First-principles data

When monoclinic Bi2InTe2Se2Cl (space group #8) is calculated with PET-MAD-S 1.6 (machine-learned potential) (remark: doubtful: the cell and its end members may not have kept one structure), the alloy formation enthalpy from the C2/m parent compounds Bi2InSe4Cl and Bi2InTe4Cl is 20.40 meV per atom.